Calculated properties

Crystal & Space group & System & Theory & Remark & Result \\
\hline
the aqueous cleavage of the Si-Si bond of SiHF-Si on an edge of a ten-atom cage cut from silicon and capped with H, as on a (100) face (a cluster model of silicon) by F⁻ & - & 3 further explicit waters, etchant at 1 mol/L, associative path & ωB97M-V/C-PCM//B3LYP-D4 & this method missed its lab check & Gibbs energy of the product complex relative to the separated reactants (25 °C) -87.5 kJ/mol \\
low-density a-InGaZnO₄ model with ρ = 4.75 g·cm⁻³ & - & O atom (bonded to 1 In and 3 Zn; 3.36 Å from the defect) at an O vacancy (charge 0; the missing O was bonded to 2 In, 1 Ga and 1 Zn; nearest metals Zn at 1.8 Å, Ga at 1.9 Å, In at 2.6 Å, In at 2.6 Å and Ga at 3.3 Å) & r²SCAN & such values missed their lab check; a learned potential made the glass & quadrupole coupling C_Q of ¹⁷O -2.10 MHz; field-gradient asymmetry η 0.04 \\
gas-phase reaction TaHCl4 → TaCl4 + H & - & - & a collision-limit estimate on ωB97M(2)//PBE0-D3(BJ) & not checked against measurements & log10 of an upper bound on the high-pressure rate constant in s⁻¹ (200 °C) -10.5; log10 of an upper bound on the high-pressure rate constant in s⁻¹ (300 °C) -5.8; log10 of an upper bound on the high-pressure rate constant in s⁻¹ (400 °C) -2.5 \\
Ru(CO)₅(ads) on H-precovered Ru(0001) with an H areal density of 7.5 × 10^14 cm⁻² & - & 1.59 nm² cell & rev-vdW-DF2 & this method missed its lab check on clean surfaces; a ligand is bound by another atom than usual; it may split as it lands & adsorption energy (negative if bound) -3.87 eV \\
reaction MoH2Cp2(g) + 6 O3(g) → Mo(s) + 8 CO2(g) + 2 CO(g) + 6 H2(g) & - & - & ωB97M(2) with measured sublimation enthalpies & the same calculation in ωB97M-V missed its lab check & reaction enthalpy at 298 K -47.91 eV \\
monoclinic HfO₂ & - & (V_O–F_O) defect complex, on the O site with 4 Hf neighbours at a mean 2.20 Å and the O site with 3 Hf neighbours at a mean 2.08 Å, net spin 1 μB at charge +2 and 0 μB at charge +1, in a metastable form at charge +2 & HSE06 & the pair isn't bound at some charges & mass-weighted displacement ΔQ between the charge states (+2/+1) 2.92 amu^½ Å; largest displacement of an atom between the charge states (+2/+1) 0.10 Å \\
amorphous SiO2 with 4.1 OH per nm² & - & surface O atom (bonded to Si, and to Si of the adsorbate; accepting an H bond from O; 1.1 Å below the adsorbate-free surface's top heavy atom) beside reacted SiCl2 (inserted into a surface Si-O bond), coverage 0.69 per nm² & HSE06 ΔSCF on r2SCAN+rVV10 geometries & its lab check passed, but had no case like this; one small patch, and a learned potential made the glass; the surface is metastable, as it has a lower form; other products may be lower & core-level O 1s binding energy (from the vacuum level of the adsorbate-free surface, calibrated to one measured line) 538.32 eV; core-level O 1s binding-energy shift (relative to the substrate's own line) 0.15 eV \\
SiH3(NMe2) adsorbed on fluorinated bixbyite In2O3(111), with 3.4 bridging F per nm² & - & coverage 0.56 per nm², intact & r2SCAN+rVV10 & at best metastable, as a reacted form is lower in r2SCAN+rVV10; a bond of the surface opens & shortest bond from adsorbate N to surface In 2.44 Å; largest change in Si-N bond length on adsorption 0.072 Å; largest change in C-N bond length on adsorption 0.041 Å; largest change in Si-H bond length on adsorption -0.012 Å \\
α-Al2O3 & R-3c & Cr on Al's site, neutral, 3 unpaired electrons, 1e20 defects/cm³, averaged over directions & PBEsol (partly with r2SCAN force constants) + T-matrix and Boltzmann transport & the same calculation in r2SCAN missed its lab check; leaves out scattering by the defect's spin or reorientation & reduction of the lattice thermal conductivity at 300 K 5.8 %; added thermal resistivity at 300 K 1.7 m K/kW \\
Ir/Rh(111) (single adatom, 3% biaxial tensile strain) & - & - & r2SCAN+rVV10 & not checked against measurements; functionals disagree on its spin; the slab's magnetism may be an artefact & hopping diffusion barrier in the easiest direction 0.255 eV \\
reaction Ir(acac)3(g) + 9/2 CH3CH2OH(g) → Ir(s) + 21/2 CH3CHO(g) + 3/2 C2H4(g) & - & acac: acetylacetonate & ωB97M-V with measured sublimation enthalpies & this method missed its lab check & reaction enthalpy at 298 K 4.79 eV \\
adsorbate-free Cu(111) surface & - & ordered monolayer of the phosphonic acid C4H11O3P (R-PO(OH)2 → RPO3* + H2, R = butyl), 5.21 molecules per nm², 2 per cell & BEEF-vdW on rev-vdW-DF2 geometries & not checked against measurements & work function of the uncoated surface 4.99 eV \\
polar orthorhombic (Pca21) ZrO2 with Ce on 6.25% of the cation sites & - & (111) film at -1% biaxial strain, one quasi-random Zr30Ce2O64 cell, single domain, axis 1 the long one and 3 along the polarization as counted from fluorite & r2SCAN+rVV10 & not checked against measurements & piezoelectric constant e33 -1.94 C/m²; piezoelectric constant e31 -1.41 C/m²; piezoelectric constant e32 -1.93 C/m²; piezoelectric constant e15 -0.16 C/m²; piezoelectric constant e24 0.75 C/m² \\
Si vacancy near the interface of SiO2 on 4H-SiC(11-20) & - & 5.3 Å into the 4H-SiC from interface 2, at a site bonded to 4 C & r²SCAN & one site in one model; the same calculation in HSE06 missed its lab check & effective correlation energy U (charge -2) 0.49 eV; effective correlation energy U (charge -3) 0.44 eV \\
Au atom inserted into amorphous Ti₃₇Al₂₇C₃₆ & - & relaxed from the largest voids, mean over sites & r²SCAN & a learned potential made the glass & magnetic moment of Au (at rest) 0.0 μB; distance from Au to its nearest atom (at rest) 2.43 Å \\
rutile TiO₂ & - & point defect N_O & DD-RSH-CAM & an unsure finite-size correction; this method missed its lab check & transition level above valence band (+5/+4) 1.67 eV; transition level below conduction band (+5/+4) 2.41 eV \\
beta-Si₃N₄ & - & point defect C_N, 2c (on the threefold axis) N site, charge -1, no free-carrier scattering, 1e20 defects/cm³, averaged over directions & PBEsol (partly with r2SCAN force constants) + T-matrix and Boltzmann transport & the same calculation in r2SCAN missed its lab check on dopants that give free carriers; the defect's scattering is probably a little low; the change in the bonds probably reaches beyond the atoms calculated; this method makes the pure crystal's conductivity far too high & added thermal resistivity at 300 K 0.90 m K/kW \\
K/1H-WSe₂ free-standing monolayer with a four-Se vacancy cluster made of two adjacent empty columns (one K atom) & - & at the transition state for passing through & r2SCAN+rVV10 & - & deformation energy of the sheet 0.99 eV \\
clean Si(001)-2×1, calculated in a cell of four dimers & - & neutral Ge atom on Si's site, 1.18 nm² cell & RPBE//r2SCAN+rVV10 & r2SCAN+rVV10 missed its lab check & segregation energy from the ninth atomic layer to the top atomic layer (negative if favourable) -0.43 eV; segregation energy from the ninth atomic layer to the second atomic layer (negative if favourable) -0.04 eV; segregation energy from the ninth atomic layer to the third atomic layer (between the dimer rows) (negative if favourable) -0.06 eV; segregation energy from the ninth atomic layer to the third atomic layer (under a dimer row) (negative if favourable) 0.03 eV; segregation energy from the ninth atomic layer to the fourth atomic layer (between the dimer rows) (negative if favourable) -0.05 eV; segregation energy from the ninth atomic layer to the fourth atomic layer (under a dimer row) (negative if favourable) 0.03 eV \\
amorphous oxide of In and Ga in the atomic ratio 1:1 & - & O atom (neighbours Ga at 1.92 Å (which has 5 O), In at 2.15 Å (6 O), In at 2.22 Å (6 O), In at 2.28 Å (6 O)), defect-free, quenched sample 1 & r²SCAN & not checked against measurements; a learned potential made the glass & initial-state O 1s binding-energy shift (relative to its element's mean in the defect-free film) 0.09 eV \\
amorphous In-Ga-Zn oxide (In:Ga:Zn = 5:1:3) & - & O atom (bonded to 1 In, 1 Ga and 2 Zn; 3.65 Å from the defect) at interstitial H (charge -1; as a hydroxyl; nearest metals Zn at 2.5 Å, Zn at 2.6 Å, Zn at 2.6 Å, In at 2.9 Å and In at 2.9 Å) & r²SCAN & not checked against measurements; a learned potential made the glass; metals trap two of the electrons, and in HSE06 such forms are almost never as stable as charge +1; includes a lasting rearrangement of the glass; without the cell's charged background, about 0.2 eV higher per unit of positive charge; with the core hole its sign may differ & initial-state O 1s binding-energy shift (relative to its element's mean in the defect-free film) 0.07 eV; initial-state O 1s binding-energy shift (relative to the same atom without the defect) 0.02 eV \\
alpha-Ga₂O₃ & - & point defect Cuᵢ & r²SCAN & the spin is unsure; a lower state may be missing & unpaired electrons (charge +3) 2; unpaired electrons (charge +2) 1; unpaired electrons (charge +1) 0.0; local moment on the Cu atom (charge +3, in its PAW sphere) 0.90 μB; local moment on the Cu atom (charge +2, in its PAW sphere) 0.61 μB \\
otherwise H-saturated Si(110) surface & - & band of the umbrella of SiH3 bonded to Ge (one mode per cell) at the reacting site before the step SiH3* → SiH* + H2(g) (at two bonded surface atoms (Ge-SiH3 and Ge-H)), 1.3 nm² cell & r2SCAN+rVV10 & - & harmonic wavenumber 864 cm-1; harmonic wavenumber with D in place of H 638 cm-1 \\
WO(C₂H₅)Cl₃/W(110) & - & - & r2SCAN+rVV10//rev-vdW-DF2 & the same calculation in rev-vdW-DF2 missed its lab check; some starts fell apart, so it may be short-lived & formation energy (against W(s), CH4(g), HCl(g), H2O(g) and H2(g)) -4.30 eV \\